First-principles data

C18H36La2O18S6 in P-1; HSE; theoretical smallest direct band-gap energy Eg,dir: 5.14 eV; theoretical band gap including spin-orbit coupling: 5.14 eV